First-principles data

Ti₄Al₃(0001) (No. 176), film 4.5 angstroms in thickness
functional: HSE06
density of states within about 0.2 eV of the Fermi level: 0.881 states/eV per atom